- CdBi2S4 [No. 166]: rev-vdW-DF2 volume 24.4 Å³/atom
- Sr2SnO4 [No. 138], ε_[001] = +1%, uniaxial: rigid-ion Morse (force field) (remark: doubtful) volume 15.1 Å³/atom